Simulation summary

Compound	Symmetry	Case	Method	Remark	Result
Nb3Se2	#166	-	BEEF-vdW	without LO-TO splitting	highest optical phonon frequency at Γ 271 cm-1
Pb3S3Se2Sn2	#160	-	r²SCAN	doubtful: the gap is so narrow that the bands may be inverted	average electron effective mass 0.11 m0
Br4K2NaRb	#10	ε_biax = +1.5% in the (001) plane	GGA-PBEsol	-	E(ε) − E(0) 1.016 meV atom⁻¹; average in-plane normal stress (+ tensile, − compressive) 0.312 GPa
barium zinc fluoride (BaZnF4)	#63	-	RS-DDH	-	calculated VBM–CBM gap 9.27 eV
BeMgSe3Zn	#156	+2.4% shear, axes [1-100] and [0001]	LDA+U	-	calculated minimum direct band gap 1.980 eV
F4O4P3Sb	#1	cell parameters taken from SbAs3O4F4	RS-DDH	-	calculated VBM–CBM gap 5.98 eV
AsK2O8PSr2	#38	-	GGA-PBEsol	without LO-TO splitting	highest optical phonon frequency at Γ 1038 cm-1
ordered Mg0.75Zn0.25O	#187	ε_biax = +1.5% in the (0001) plane, all other strains zero	PET-OMat-S (machine-learned potential)	-	E(ε) − E(0) 4.536 meV atom⁻¹; average in-plane normal stress (+ tensile, − compressive) 4.025 GPa